[harmonic transition-state theory on optB88-vdW//rev-vdW-DF2] (CH3)3CNH2 + O → CH3C(CH2)(CH3)NH2 + OH reaction with all species adsorbed on Mo(110) (remark: the same calculation in rev-vdW-DF2 missed its lab check on barriers): log10 of the site-normalized forward rate constant in s⁻¹ at unit coverages, 200 °C = -3.3, log10 of the site-normalized forward rate constant in s⁻¹ at unit coverages, 300 °C = -0.7, log10 of the site-normalized forward rate constant in s⁻¹ at unit coverages, 400 °C = 1.2, log10 of the reverse rate constant in s⁻¹ at 300 °C, per site at unit coverages = 5.5
[harmonic transition-state theory on rev-vdW-DF2] the reaction OH* → H* + O* on Ni/Si-terminated NiSi(111) (remark: this method missed its lab check on barriers): log10 of the rate constant of the forward reaction in s⁻¹ at 200 °C = 3.9, log10 of the rate constant of the forward reaction in s⁻¹ at 300 °C = 5.3, log10 of the rate constant of the forward reaction in s⁻¹ at 400 °C = 6.3, log10 of the reverse rate constant in s⁻¹ at 300 °C, per site at unit coverages = 1.1
[harmonic transition-state theory on rev-vdW-DF2] SiBr3N(CH3)2* dissociation to N(CH3)2* + SiBr3* on Si-terminated TiSi2 (C54) (111) (remark: this method missed its lab check on barriers; a lower path, on which other bonds change too, may exist; only an estimate, as no saddle converged; further bonds break past the saddle): log10 of the rate constant of the forward reaction in s⁻¹ at 200 °C = 1.9, log10 of the rate constant of the forward reaction in s⁻¹ at 300 °C = 3.7, log10 of the rate constant of the forward reaction in s⁻¹ at 400 °C = 5.0, log10 of the reverse rate constant in s⁻¹ at 300 °C, per site at unit coverages = -2.7, log10 of the reaction probability per gas-surface collision at 300 °C = -8.7
[harmonic transition-state theory on RPBE//rev-vdW-DF2] CNH2(ads) → NH2(ads) + C(ads) on Ru(10-15): log10 of the rate constant of the forward reaction in s⁻¹ at 200 °C = 3.6, log10 of the rate constant of the forward reaction in s⁻¹ at 300 °C = 5.4, log10 of the rate constant of the forward reaction in s⁻¹ at 400 °C = 6.6, log10 of the reverse rate constant in s⁻¹ at 300 °C, per site at unit coverages = -1.9
[harmonic transition-state theory on rev-vdW-DF2] reaction Rh(MeCp)(chd)* + O* → Rh(cyclo[CH2CHCHCHCHCH])(MeCp)* + OH* on Rh(211), chd: 1,3-cyclohexadiene (remark: this method missed its lab check on barriers): log10 of the site-normalized forward rate constant in s⁻¹ at unit coverages, 200 °C = 1.4, log10 of the site-normalized forward rate constant in s⁻¹ at unit coverages, 300 °C = 3.5, log10 of the site-normalized forward rate constant in s⁻¹ at unit coverages, 400 °C = 4.9
[harmonic transition-state theory on optB88-vdW//rev-vdW-DF2] scission of surface-bound Rh(C2H4)(CO)2 into surface-bound Rh(CO)2 and C2H4 on the Al/Rh termination of RhAl(110) (remark: the same calculation in rev-vdW-DF2 missed its lab check on barriers): log10 of the rate constant of the forward reaction in s⁻¹ at 200 °C = 8.2, log10 of the rate constant of the forward reaction in s⁻¹ at 300 °C = 9.3, log10 of the rate constant of the forward reaction in s⁻¹ at 400 °C = 10.0, log10 of the reverse rate constant in s⁻¹ at 300 °C, per site at unit coverages = 7.9
[harmonic transition-state theory on RPBE//rev-vdW-DF2] dissociation of adsorbed CH2OH into adsorbed HCHO and H on the Al/Co-terminated CoAl(110) surface: log10 of the rate constant of the forward reaction in s⁻¹ at 200 °C = 7.7, log10 of the rate constant of the forward reaction in s⁻¹ at 300 °C = 8.7, log10 of the rate constant of the forward reaction in s⁻¹ at 400 °C = 9.4, log10 of the reverse rate constant in s⁻¹ at 300 °C, per site at unit coverages = 0.6
[harmonic transition-state theory on RPBE//rev-vdW-DF2] reaction Mo(NH2)* → Mo* + NH2* on Mo/N-terminated β-Mo2N(001): log10 of the rate constant of the forward reaction in s⁻¹ at 200 °C = 4.4, log10 of the rate constant of the forward reaction in s⁻¹ at 300 °C = 5.9, log10 of the rate constant of the forward reaction in s⁻¹ at 400 °C = 6.9, log10 of the reverse rate constant in s⁻¹ at 300 °C, per site at unit coverages = 9.5